Simulation summary

| formula | symmetry | theory | V/N [Å³ per atom] |
|---|---|---|---|
| SrCaLa | P4/nmm | DFT (r2SCAN) | 45.8 |
| PdIr5S8 | F-43m | DFT (r2SCAN) | 17.2 |
| Sc2CrZnC | P4/mmm | DFT (r2SCAN) | 16.1 |
| Cs3PmAc2Se6 | C2/m | r2SCAN+rVV10 | 36.7 |